Calculations on the reaction CHCCHCCCHCO* → CHCCHCCCH* + CO* on Ru(10-11) with harmonic transition-state theory on r2SCAN+rVV10//rev-vdW-DF2 (remark: the same calculation in rev-vdW-DF2 missed its lab check on barriers) yield a log10(k_1/s⁻¹), forward step, T = 200 °C of 0.9, a log10(k_1/s⁻¹), forward step, T = 300 °C of 3.1, a log10(k_1/s⁻¹), forward step, T = 400 °C of 4.6 and a log10 of the reverse rate coefficient in s⁻¹ per surface site at 300 °C, for unit coverages of the reacting species of -1.1.

Calculations on the reaction Ni(Me-amd)* → Ni(CH3NC(CH3)NCH2)* + H* on Ni/Si-terminated NiSi(111) (Me-amd: N,N'-dimethylacetamidinate) with harmonic transition-state theory on rev-vdW-DF2 (remark: this method missed its lab check on barriers; the barrier may be too low, as DFT didn't follow the whole path) yield a log10(k_1/s⁻¹), forward step, T = 200 °C of 0.0, a log10(k_1/s⁻¹), forward step, T = 300 °C of 2.3, a log10(k_1/s⁻¹), forward step, T = 400 °C of 3.9 and a log10 of the reverse rate coefficient in s⁻¹ per surface site at 300 °C, for unit coverages of the reacting species of -1.4.

With harmonic transition-state theory on RPBE//rev-vdW-DF2, we obtain for N-N bond scission in adsorbed N2 to give 2 N* on Mo(110) precovered by 10.7 F nm⁻² (lateral cell area: 1.12 nm²) (remark: the layer rearranges into a higher form than its reference, and a lower one may exist; the layer has a lower arrangement that the search missed) a log10(k_1/s⁻¹), forward step, T = 200 °C of 4.7, a log10(k_1/s⁻¹), forward step, T = 300 °C of 6.2, a log10(k_1/s⁻¹), forward step, T = 400 °C of 7.3 and a log10 of the reverse rate coefficient in s⁻¹ per surface site at 300 °C, for unit coverages of the reacting species of -11.3.

Calculations on *CH3CH2C → *CH3CHC + *H on theta-CuAl2(001) (Al-terminated) with harmonic transition-state theory on RPBE//rev-vdW-DF2 (remark: the surface itself rearranges) yield a log10(k_1/s⁻¹), forward step, T = 200 °C of 1.2, a log10(k_1/s⁻¹), forward step, T = 300 °C of 3.3, a log10(k_1/s⁻¹), forward step, T = 400 °C of 4.8 and a log10 of the reverse rate coefficient in s⁻¹ per surface site at 300 °C, for unit coverages of the reacting species of 7.9.

With harmonic transition-state theory on RPBE//rev-vdW-DF2, we obtain for SiF3CH3(a) → CH3(a) + SiF3(a) at the Si-terminated Mo3Si(110) surface (remark: DFT didn't follow the whole path; the reactant is unbound in this method, so this means little) a log10(k_1/s⁻¹), forward step, T = 200 °C of -4.5, a log10(k_1/s⁻¹), forward step, T = 300 °C of -1.8 and a log10(k_1/s⁻¹), forward step, T = 400 °C of 0.1.

Calculations on CH2NH2(ads) → CHNH2(ads) + H(ads) on CoAl(110) with mixed Al/Co termination with harmonic transition-state theory on RPBE//rev-vdW-DF2 yield a log10(k_1/s⁻¹), forward step, T = 200 °C of 11.5, a log10(k_1/s⁻¹), forward step, T = 300 °C of 11.8, a log10(k_1/s⁻¹), forward step, T = 400 °C of 12.1 and a log10 of the reverse rate coefficient in s⁻¹ per surface site at 300 °C, for unit coverages of the reacting species of 8.5.

Calculations on bond scission in MoOI4* yielding MoI4* + O* on hexagonal MoSi2(10-11) terminated by Si atoms with harmonic transition-state theory on RPBE//rev-vdW-DF2 (remark: the saddle has no imaginary mode on a rigid slab; further bonds break past the saddle) yield a log10(k_1/s⁻¹), forward step, T = 200 °C of 9.7, a log10(k_1/s⁻¹), forward step, T = 300 °C of 10.2, a log10(k_1/s⁻¹), forward step, T = 400 °C of 10.5 and a reactive sticking coefficient at 300 °C (log10) of 0.0.

Calculations on SiHCl3(ads) → SiCl3(ads) + H(ads) on Ni-terminated δ-Ni2Si(100) (axes b < a < c) with harmonic transition-state theory on optB88-vdW//rev-vdW-DF2 (remark: the same calculation in rev-vdW-DF2 missed its lab check on barriers; it probably has a faster way to split) yield a log10(k_1/s⁻¹), forward step, T = 200 °C of 13.0, a log10(k_1/s⁻¹), forward step, T = 300 °C of 13.0, a log10(k_1/s⁻¹), forward step, T = 400 °C of 13.0, a log10 of the reverse rate coefficient in s⁻¹ per surface site at 300 °C, for unit coverages of the reacting species of 10.6 and a reactive sticking coefficient at 300 °C (log10) of 0.0.

Calculations on the reaction CH3C(CH)NC(CH3)NC(CH2)CH2* → CH3C(C)NC(CH3)NC(CH2)CH2* + H* on Cu(111) with harmonic transition-state theory on rev-vdW-DF2 (remark: this method missed its lab check on barriers) yield a log10(k_1/s⁻¹), forward step, T = 200 °C of -3.5, a log10(k_1/s⁻¹), forward step, T = 300 °C of -0.6, a log10(k_1/s⁻¹), forward step, T = 400 °C of 1.4 and a log10 of the reverse rate coefficient in s⁻¹ per surface site at 300 °C, for unit coverages of the reacting species of 7.2.

With harmonic transition-state theory on RPBE//rev-vdW-DF2, we obtain for the reaction Sc(CH3C(O)CHC(CH2)O)(acac)* → Sc(acac)* + CH3C(O)CHC(CH2)O* on Al/Sc-terminated Al3Sc(111) (acac: acetylacetonate) a log10(k_1/s⁻¹), forward step, T = 200 °C of -4.5, a log10(k_1/s⁻¹), forward step, T = 300 °C of -1.5, a log10(k_1/s⁻¹), forward step, T = 400 °C of 0.7 and a log10 of the reverse rate coefficient in s⁻¹ per surface site at 300 °C, for unit coverages of the reacting species of 0.3.

Calculations on AlClF2(ads) → AlF2(ads) + Cl(ads) on IrAl(110) with mixed Al/Ir termination with harmonic transition-state theory on r2SCAN+rVV10//rev-vdW-DF2 (remark: the same calculation in rev-vdW-DF2 missed its lab check on barriers; an earlier saddle may be higher) yield a log10(k_1/s⁻¹), forward step, T = 200 °C of 9.2, a log10(k_1/s⁻¹), forward step, T = 300 °C of 9.9, a log10(k_1/s⁻¹), forward step, T = 400 °C of 10.3, a log10 of the reverse rate coefficient in s⁻¹ per surface site at 300 °C, for unit coverages of the reacting species of 9.7 and a reactive sticking coefficient at 300 °C (log10) of 0.0.

With harmonic transition-state theory on optB88-vdW//rev-vdW-DF2, we obtain for the reaction Rh(CH2CHCHCH)* → Rh* + CH2CHCHCH* on Rh(111) (remark: the same calculation in rev-vdW-DF2 missed its lab check on barriers) a log10(k_1/s⁻¹), forward step, T = 200 °C of 7.3, a log10(k_1/s⁻¹), forward step, T = 300 °C of 8.3, a log10(k_1/s⁻¹), forward step, T = 400 °C of 9.0 and a log10 of the reverse rate coefficient in s⁻¹ per surface site at 300 °C, for unit coverages of the reacting species of 10.3.

Calculations on CH3CH(CH2)CH3 transfer from Al(CH3CH(CH2)CH3)3F* to the Al-terminated Al3Ta(110) surface to give Al(CH3CH(CH2)CH3)2F* and CH3CH(CH2)CH3* with harmonic transition-state theory on rev-vdW-DF2 (remark: this method missed its lab check on barriers; the barrier may be too low, as DFT didn't follow the whole path) yield a log10(k_1/s⁻¹), forward step, T = 200 °C of 5.7, a log10(k_1/s⁻¹), forward step, T = 300 °C of 6.9, a log10(k_1/s⁻¹), forward step, T = 400 °C of 7.7 and a log10 of the reverse rate coefficient in s⁻¹ per surface site at 300 °C, for unit coverages of the reacting species of 3.3.

Calculations on the reaction Ni(iPr-dad)2* + O* → Ni(CH3CH(CH3)NCHCHNC(CH3)CH3)(iPr-dad)* + OH* on Ni(111) (iPr-dad: 1,4-diisopropyl-1,4-diazabutadiene) with harmonic transition-state theory on rev-vdW-DF2 (remark: this method missed its lab check on barriers; a lower minimum lies just before the saddle) yield a common logarithm of the rate constant of the forward reaction in s⁻¹ per site, at 200 °C and unit coverages of 11.3, a common logarithm of the rate constant of the forward reaction in s⁻¹ per site, at 300 °C and unit coverages of 11.3 and a common logarithm of the rate constant of the forward reaction in s⁻¹ per site, at 400 °C and unit coverages of 11.3.

With harmonic transition-state theory on rev-vdW-DF2, we obtain for H2O* + Br* → HBr* + OH* on W(110) (remark: this method missed its lab check on barriers) a common logarithm of the rate constant of the forward reaction in s⁻¹ per site, at 200 °C and unit coverages of 0.4, a common logarithm of the rate constant of the forward reaction in s⁻¹ per site, at 300 °C and unit coverages of 2.5, a common logarithm of the rate constant of the forward reaction in s⁻¹ per site, at 400 °C and unit coverages of 4.0 and a log10 of the reverse rate coefficient in s⁻¹ per surface site at 300 °C, for unit coverages of the reacting species of 11.9.

With harmonic transition-state theory on r2SCAN+rVV10//rev-vdW-DF2, we obtain for the reaction CoCl2* + SiCl3* → CoCl* + SiCl4* on Co/Si-terminated CoSi(100) (remark: the same calculation in rev-vdW-DF2 missed its lab check on barriers; the energy of spin polarization is rev-vdW-DF2's; the slab's lower magnetic state isn't used) a common logarithm of the rate constant of the forward reaction in s⁻¹ per site, at 200 °C and unit coverages of -5.8, a common logarithm of the rate constant of the forward reaction in s⁻¹ per site, at 300 °C and unit coverages of -2.4 and a common logarithm of the rate constant of the forward reaction in s⁻¹ per site, at 400 °C and unit coverages of 0.1.

With harmonic transition-state theory on rev-vdW-DF2, we obtain for CH2CHCH(ads) → CHCHCH(ads) + H(ads) on RhAl(110) with mixed Al/Rh termination (remark: this method missed its lab check on barriers) a log10(k_1/s⁻¹), forward step, T = 200 °C of 8.2, a log10(k_1/s⁻¹), forward step, T = 300 °C of 9.1, a log10(k_1/s⁻¹), forward step, T = 400 °C of 9.7 and a log10 of the reverse rate coefficient in s⁻¹ per surface site at 300 °C, for unit coverages of the reacting species of 8.7.

Calculations on the reaction SiH2CH2CHCH2* → SiHCH2CHCH2* + H* on Si-terminated NiSi2(111) with harmonic transition-state theory on r2SCAN+rVV10//rev-vdW-DF2 (remark: the same calculation in rev-vdW-DF2 missed its lab check on barriers; the saddle is mainly another motion than the bond's breaking) yield a log10(k_1/s⁻¹), forward step, T = 200 °C of 5.4, a log10(k_1/s⁻¹), forward step, T = 300 °C of 6.7, a log10(k_1/s⁻¹), forward step, T = 400 °C of 7.6 and a log10 of the reverse rate coefficient in s⁻¹ per surface site at 300 °C, for unit coverages of the reacting species of 3.9.

Calculations on Ir(CO)3(a) → Ir(CO)2(a) + CO(a) on the iridium (211) surface with harmonic transition-state theory on optB88-vdW//rev-vdW-DF2 (remark: the same calculation in rev-vdW-DF2 missed its lab check on barriers) yield a log10(k_1/s⁻¹), forward step, T = 200 °C of 12.3, a log10(k_1/s⁻¹), forward step, T = 300 °C of 12.4, a log10(k_1/s⁻¹), forward step, T = 400 °C of 12.5 and a log10 of the reverse rate coefficient in s⁻¹ per surface site at 300 °C, for unit coverages of the reacting species of 5.8.

With harmonic transition-state theory on r2SCAN+rVV10//rev-vdW-DF2, we obtain for the reaction HfCl4* + H* → HfCl3* + HCl* on Hf/N-terminated HfN(100) (remark: the same calculation in rev-vdW-DF2 missed its lab check on barriers; the program warned about an electronic state; freeing the products takes more than this barrier; probably too high; only an estimate, as no saddle converged; a reactant or product has no intact minimum) a common logarithm of the rate constant of the forward reaction in s⁻¹ per site, at 200 °C and unit coverages of -19.5, a common logarithm of the rate constant of the forward reaction in s⁻¹ per site, at 300 °C and unit coverages of -13.5 and a common logarithm of the rate constant of the forward reaction in s⁻¹ per site, at 400 °C and unit coverages of -9.2.

With harmonic transition-state theory on r2SCAN+rVV10//rev-vdW-DF2, we obtain for SiBr2N(CH3)2* → N(CH3)2* + SiBr2* on the Si-terminated C49-TiSi2(021) surface (a < c < b) (remark: the same calculation in rev-vdW-DF2 missed its lab check on barriers) a log10(k_1/s⁻¹), forward step, T = 200 °C of 9.6, a log10(k_1/s⁻¹), forward step, T = 300 °C of 10.2, a log10(k_1/s⁻¹), forward step, T = 400 °C of 10.7 and a log10 of the reverse rate coefficient in s⁻¹ per surface site at 300 °C, for unit coverages of the reacting species of 5.7.

Calculations on SiI2CH2CHCH2* → SiICH2CHCH2* + I* on the Si-terminated CoSi2(111) surface with harmonic transition-state theory on r2SCAN+rVV10//rev-vdW-DF2 (remark: the same calculation in rev-vdW-DF2 missed its lab check on barriers) yield a log10(k_1/s⁻¹), forward step, T = 200 °C of 10.5, a log10(k_1/s⁻¹), forward step, T = 300 °C of 10.9, a log10(k_1/s⁻¹), forward step, T = 400 °C of 11.1 and a log10 of the reverse rate coefficient in s⁻¹ per surface site at 300 °C, for unit coverages of the reacting species of 7.7.

Calculations on the reaction Mo(NH3)(OH)* → Mo(H2O)(NH2)* on Mo/N-terminated β-Mo2N(001) with harmonic transition-state theory on optB88-vdW//rev-vdW-DF2 (remark: the same calculation in rev-vdW-DF2 missed its lab check on barriers; only an estimate, as no saddle converged; further bonds break past the saddle) yield a log10(k_1/s⁻¹), forward step, T = 200 °C of 1.5, a log10(k_1/s⁻¹), forward step, T = 300 °C of 3.6, a log10(k_1/s⁻¹), forward step, T = 400 °C of 5.1 and a log10(k_rev/s⁻¹) at 300 °C of 6.6.

Calculations on the dissociation of adsorbed BN into B and N adatoms on Si-terminated PtSi(011) (lattice constants b < a < c) with harmonic transition-state theory on r2SCAN+rVV10//rev-vdW-DF2 (remark: the same calculation in rev-vdW-DF2 missed its lab check on barriers; the surface itself rearranges; the barrier may be far too high, as the path may not begin at the reactant's lowest pose) yield a log10(k_1/s⁻¹), forward step, T = 200 °C of -16.1, a log10(k_1/s⁻¹), forward step, T = 300 °C of -11.1 and a log10(k_1/s⁻¹), forward step, T = 400 °C of -7.5.